{"formula": "Ti2TaW2C5", "sg": "R-3m", "case": "isolated V impurity", "xc": "DFT (r2SCAN)", "heat of solution of V on Ta's site [eV]": -2.28, "heat of solution of V on Ta's site at saturation [eV]": -1.07, "change of volume by one atom of V on Ta's site [Å³]": -3.0}